Crystal, Space group, Case, Functional, Result
monoclinic MoSTe, Cm, "neutral H_i, 27-atom supercell, referenced to the pure elements", rVV10, formation energy 1.18 eV
orthorhombic NiPdSi2, Pmmn, -, PET-OMat-S (machine-learned potential), bulk modulus 159 GPa